DFT results

At the HSEsol level, a (001)-oriented surface of HfMn₄P₂ in P4₂/mnm, tetragonal (9.0 Å thick) shows a WF of 4.2 eV.
According to PET-OMAD-S (machine-learned potential), a (001)-oriented surface of β-LAH (7.8 Å thick) has a surface energy per unit area of 0.2 J/m2.
According to DFT (r2SCAN), a (100)-oriented surface of BiBrMnS₂ in C2/m, monoclinic (6.2 Å thick) (remark: not the ground state) has a surface energy per unit area of 0.4 J/m2.
According to DFT (LDA), a neutral Sn monovacancy in N₂PSnZr₄ in P6̄m2, hexagonal (supercell size: 32 atoms, reference: pure elements) (remark: doubtful: it includes the strain energy of another functional's geometry) has a formation enthalpy of 2.6 eV.
At the DFT (PBEsol) level, Tl2MnBr4Cl2 in I4/mmm shows an electron band mass of 0.50 m_e.
According to PBEsol+DMFT, Si substituting for Tl (site 2 of 2) in CoGeO₆Tl₂ in R3, rhombohedral (1 in every 8 substituted) has a maximum PM-phase persistent d-shell moment of 2.872 μ_B and a largest instantaneous d-electron local moment of 2.899 μ_B.
According to hybrid DFT (HSE06), a (11-20) film of RuCo2PtAl4 (about 8 Å thick ({110} on the underlying cubic axes)) has a WF of 4.8 eV.
At the DFT (PBEsol) level, a (110)-oriented surface of FePdRh in P4/nmm, tetragonal (3.8 Å thick) shows a surface energy per unit area of 2.4 J/m2.
According to r²SCAN+SOC, a (112̄0)-oriented surface of GeLaSeY in R3m, rhombohedral (8.4 Å thick) (remark: doubtful: it includes the strain energy of another functional's geometry) has a surface energy per unit area of 1.2 J/m2.
At the DFT (r2SCAN) level, a neutral Rh monovacancy in Al₄Co₂Rh in R3̄m, rhombohedral (28 atoms/cell) shows a density of states within about 0.4 eV of the Fermi energy of 0.606 states/eV per atom.
According to DFT (PBEsol), Ba2Mn2As2O in C2/m has a maximum spin magnetic moment on a single atom of 3.173 μ_B.
According to r²SCAN+D3(BJ), As substituting for Te (site 3 of 7) in Cd₅Hg₂Te₇ in Cm, monoclinic (1 in every 21 substituted) (remark: doubtful: it includes the strain energy of another functional's geometry) has an energy of substitution of 1.4 eV.
According to hybrid DFT (HSE06), neutral Te on the Sb site (site 1 of 2) in Ba₈Sb₅Te in I4̄, tetragonal (supercell size: 28 atoms, reference: pure elements) (remark: doubtful: it includes the strain energy of another functional's geometry) has a formation enthalpy of -2.3 eV.
At the PET-OMAD-S (machine-learned potential) level, a neutral In-on-Ga antisite (next to 4 N) in In3Ga3N4As2 in Cm (36-atom cell, from the pure elements) shows a formation enthalpy of 0.0 eV.
According to HSE06+D3(BJ), a neutral F monovacancy (site 5 of 6) in BaF₁₂Rh₂ in P1̄, triclinic (supercell size: 30 atoms, reference: pure elements) (remark: doubtful: it includes the strain energy of another functional's geometry) has a formation enthalpy of 2.3 eV.
According to DFT (PBEsol), CrMn₄O₈ in C2/m, monoclinic (remark: not the ground state) has a density of states within about 0.4 eV of the Fermi energy of 0.425 states/eV per atom, a spin polarization near EF of 4.20 % and a maximum spin magnetic moment on a single atom of 3.598 μ_B.